DFT results

cyclo-CH(O)CHCHCHCHCH adsorbed on Ir(111); rev-vdW-DF2; minimum adsorbate–surface O–Ir distance: 1.99 Å; minimum adsorbate–surface C–Ir distance: 2.15 Å; internal O-C bond length of the adsorbate: 1.41 Å; length of the longest C-C bond within the adsorbed species: 1.52 Å